{"formula": "tantalum disulfide", "case": "sheet", "xc": "r2SCAN", "lowest optical phonon frequency at Γ (imaginary shown as negative) [1/cm]": 223.6}
{"formula": "YPdC2", "sg": "Amm2, no. 38", "xc": "PET-OMat-S (machine-learned potential)", "lowest optical phonon frequency at Γ (imaginary shown as negative) [1/cm]": 147.5}